Computed values

Ti5In4Al (P4/mmm) was studied in PBEsol, from the Fermi surface, where its mean plasma energy ħω_p equals 3.80 eV.